First-principles data

At the r²SCAN level, hexagonal Ta-Zn-Al compound Ta2ZnAl3 (P63/mmc) shows a single-crystal elastic constant C11 of 318 GPa, a single-crystal elastic constant C12 of 79.9 GPa, a single-crystal elastic constant C13 of 89.7 GPa, a single-crystal elastic constant C33 of 337 GPa and a single-crystal elastic constant C44 of 111 GPa.
According to r²SCAN, orthorhombic ordered Hf0.5Ti0.5O2 (Cmmm) has a single-crystal elastic constant C44 of 91.2 GPa, a single-crystal elastic constant C55 of 145 GPa and a single-crystal elastic constant C66 of 47.0 GPa.
At the r²SCAN level, tetragonal CoZnAs (cobalt zinc arsenide) (P4/nmm) shows a single-crystal elastic constant C11 of 203 GPa, a single-crystal elastic constant C12 of 65.4 GPa, a single-crystal elastic constant C13 of 76.7 GPa, a single-crystal elastic constant C33 of 257 GPa, a single-crystal elastic constant C44 of 63.6 GPa and a single-crystal elastic constant C66 of 53.6 GPa.
According to r²SCAN, monoclinic Ba-Pd-In compound Ba3PdIn3 (C2/m) has a single-crystal elastic constant C44 of 14.8 GPa, a single-crystal elastic constant C55 of 16.7 GPa, a single-crystal elastic constant C66 of 5.2 GPa, a single-crystal elastic constant C15 of 0.5 GPa, a single-crystal elastic constant C25 of 4.9 GPa and a single-crystal elastic constant C35 of -1.4 GPa.
According to r²SCAN, orthorhombic sodium monophosphide (NaP) (P212121) has a single-crystal elastic constant C44 of 10.5 GPa, a single-crystal elastic constant C55 of 24.6 GPa and a single-crystal elastic constant C66 of 8.9 GPa.
According to r²SCAN+rVV10, C26H16CuN4O4 (P-1) has a single-crystal elastic constant C44 of 6.2 GPa, a single-crystal elastic constant C55 of 15.6 GPa, a single-crystal elastic constant C66 of 25.6 GPa, a single-crystal elastic constant C14 of 2.9 GPa, a single-crystal elastic constant C15 of 8.1 GPa and a single-crystal elastic constant C16 of -12.9 GPa.
According to r²SCAN, Y6CuS5 (C2/m) has a single-crystal elastic constant C11 of 153 GPa, a single-crystal elastic constant C12 of 44.2 GPa, a single-crystal elastic constant C13 of 60.8 GPa, a single-crystal elastic constant C22 of 154 GPa, a single-crystal elastic constant C23 of 61.2 GPa and a single-crystal elastic constant C33 of 135 GPa.
According to r²SCAN+rVV10, orthorhombic elemental selenium (Se) (C2221) has a single-crystal elastic constant C11 of 40.5 GPa, a single-crystal elastic constant C12 of 2.7 GPa, a single-crystal elastic constant C13 of -0.3 GPa, a single-crystal elastic constant C22 of 18.9 GPa, a single-crystal elastic constant C23 of 17.7 GPa and a single-crystal elastic constant C33 of 25.3 GPa.
At the r²SCAN+U level, hexagonal strontium nickelate (remark: elastically unstable) shows a single-crystal elastic constant C11 of 193 GPa, a single-crystal elastic constant C12 of 63.1 GPa, a single-crystal elastic constant C13 of 40.6 GPa, a single-crystal elastic constant C33 of 290 GPa and a single-crystal elastic constant C44 of -14.9 GPa.
At the r²SCAN+rVV10 level, triclinic C8H9CoNO6 (P-1) shows a single-crystal elastic constant C24 of -6.0 GPa, a single-crystal elastic constant C25 of -1.7 GPa, a single-crystal elastic constant C26 of -2.3 GPa, a single-crystal elastic constant C34 of -24.8 GPa, a single-crystal elastic constant C35 of -3.5 GPa and a single-crystal elastic constant C36 of -3.8 GPa.
According to r²SCAN+rVV10, Nd2BC (C2/m) has a single-crystal elastic constant C46 of 0.5 GPa.
According to r²SCAN, triclinic Bi6MgO4(PO4)4 (P-1) has a single-crystal elastic constant C24 of -4.4 GPa, a single-crystal elastic constant C25 of -2.0 GPa, a single-crystal elastic constant C26 of -5.9 GPa, a single-crystal elastic constant C34 of 2.5 GPa, a single-crystal elastic constant C35 of -0.7 GPa and a single-crystal elastic constant C36 of 9.9 GPa.
At the r²SCAN level, tetragonal K2SnCl2F4 (I4/mmm) shows a single-crystal elastic constant C11 of 29.8 GPa, a single-crystal elastic constant C12 of 9.5 GPa, a single-crystal elastic constant C13 of 15.0 GPa, a single-crystal elastic constant C33 of 34.7 GPa, a single-crystal elastic constant C44 of 3.6 GPa and a single-crystal elastic constant C66 of 3.2 GPa.
At the r²SCAN level, triclinic Rb2H7P3O9 (P-1) shows a single-crystal elastic constant C44 of 8.1 GPa, a single-crystal elastic constant C55 of 8.9 GPa, a single-crystal elastic constant C66 of 4.2 GPa, a single-crystal elastic constant C14 of -1.0 GPa, a single-crystal elastic constant C15 of -1.9 GPa and a single-crystal elastic constant C16 of 1.3 GPa.
According to r²SCAN+rVV10, C6H4N10S2Zn (C2/c) has a single-crystal elastic constant C44 of 3.8 GPa, a single-crystal elastic constant C55 of 2.5 GPa, a single-crystal elastic constant C66 of 11.2 GPa, a single-crystal elastic constant C15 of 3.3 GPa, a single-crystal elastic constant C25 of 1.4 GPa and a single-crystal elastic constant C35 of -4.1 GPa.
At the r²SCAN level, cubic Ta-Mn-Fe compound TaMnFe4 (F-43m) shows a single-crystal elastic constant C11 of 299 GPa, a single-crystal elastic constant C12 of 108 GPa and a single-crystal elastic constant C44 of 115 GPa.
At the r²SCAN level, tetragonal Ba5InGe2 (barium indium germanide) (I4/mcm) shows a single-crystal elastic constant C11 of 40.9 GPa, a single-crystal elastic constant C12 of 14.1 GPa, a single-crystal elastic constant C13 of 14.3 GPa, a single-crystal elastic constant C33 of 36.8 GPa, a single-crystal elastic constant C44 of 12.3 GPa and a single-crystal elastic constant C66 of 18.5 GPa.
According to r²SCAN, LaCu2SiP (I4mm) has a single-crystal elastic constant C11 of 202 GPa, a single-crystal elastic constant C12 of 54.4 GPa, a single-crystal elastic constant C13 of 72.8 GPa, a single-crystal elastic constant C33 of 179 GPa, a single-crystal elastic constant C44 of 77.8 GPa and a single-crystal elastic constant C66 of 57.9 GPa.
At the r²SCAN level, Sr2Rh4PdSb3 (P-4m2) shows a single-crystal elastic constant C11 of 142 GPa, a single-crystal elastic constant C12 of 71.6 GPa, a single-crystal elastic constant C13 of 107 GPa, a single-crystal elastic constant C33 of 154 GPa, a single-crystal elastic constant C44 of 39.5 GPa and a single-crystal elastic constant C66 of 29.5 GPa.
According to r²SCAN, orthorhombic Sc-Co-Ni compound Sc6Co5Ni (Cmmm) has a single-crystal elastic constant C44 of 61.2 GPa, a single-crystal elastic constant C55 of 61.3 GPa and a single-crystal elastic constant C66 of 71.0 GPa.
According to r²SCAN, monoclinic Cs2Mg(SO4)2·6H2O (P21/c) has a single-crystal elastic constant C46 of -0.3 GPa.
According to r²SCAN+rVV10, KPrSiSe4 (P21) has a single-crystal elastic constant C11 of 58.2 GPa, a single-crystal elastic constant C12 of 15.1 GPa, a single-crystal elastic constant C13 of 13.4 GPa, a single-crystal elastic constant C22 of 54.7 GPa, a single-crystal elastic constant C23 of 10.3 GPa and a single-crystal elastic constant C33 of 37.2 GPa.
At the r²SCAN level, orthorhombic barium hexafluorohafnate (BaHfF6) (Cmme) shows a single-crystal elastic constant C11 of 166 GPa, a single-crystal elastic constant C12 of 44.6 GPa, a single-crystal elastic constant C13 of 15.2 GPa, a single-crystal elastic constant C22 of 141 GPa, a single-crystal elastic constant C23 of 88.6 GPa and a single-crystal elastic constant C33 of 83.5 GPa.
At the r²SCAN level, monoclinic Eu-Ga compound EuGa (C2/m) shows a single-crystal elastic constant C46 of 3.2 GPa.